Simulation summary

compound, symmetry, case, theory, remark, result
ordered Mg0.5Zn0.5O, "Pmc2_1, orthorhombic", "Co substituting for Zn (Co_Zn), atomically ordered alloy", r2SCAN with HSE06 band edges, less sure for a partly filled d or f shell; the host's gap may be too narrow; this method missed its lab check, (+/2+) charge transition level above the VBM 0.34 eV; (+/2+) charge transition level below the CBM 3.53 eV; (0/+) charge transition level above the VBM 1.86 eV; (0/+) charge transition level below the CBM 2.00 eV
wurtzite AlN, P63mc, "Be on Al's site next to Zn on Al's site, in its lowest form at each charge", hybrid DFT (HSE06), the spin is unsure; not checked against measurements, (−/0) charge transition level above the VBM 0.82 eV; ∂(ε(0/-1) − E_VBM)/∂P -13 meV/GPa; pressure coefficient of the depth of the (0/-1) charge transition level below the conduction band edge 57 meV/GPa